Simulation summary

## low-density a-InGaZnO₄ (ρ = 5.24 g/cm³), O atom (bonded to 1 Ga and 2 Zn; 3.36 Å from the defect) at an O vacancy (charge 0; the missing O was bonded to 2 Ga and 2 Zn; nearest metals Ga at 1.5 Å, Ga at 1.6 Å, Zn at 2.5 Å, Zn at 3.3 Å and Zn at 3.6 Å)
HSE06 on r²SCAN geometries results
remark: such values missed their lab check; a learned potential made the glass; the sign means little, as η is near 1
quadrupole coupling C_Q of ¹⁷O: -3.51 MHz